First-principles data

Task: estimate the HISS result for S_Br (5-fold site) in K2NiBr5 (No. 107) (on 1 of 20 sublattice sites).
Answer: calculated max. energy gap near EF 1.369 eV, calculated occupied-unoccupied gap 1.101 eV, total spin moment per cell 3 μ_B and maximum site-projected spin moment 1.278 μ_B

Q: What does HSE give for a neutral K vacancy (site 2 of 2) in K2NaTlI4 (P2/m) (32-atom cell)?
A: The calculated max. energy gap near EF is 4.029 eV and the calculated occupied-unoccupied gap is 0.000 eV.